At the r²SCAN+rVV10 level, Ni(CO)4 adsorbed on α-cristobalite SiO2(101) with 4.9 × 10¹⁴ single silanols per cm² (molecularly adsorbed at 0.61 per nm²) shows a net Bader charge of the adsorbate of 0.00 e and a vacuum level shift ΔE_vac due to adsorption of -0.09 eV.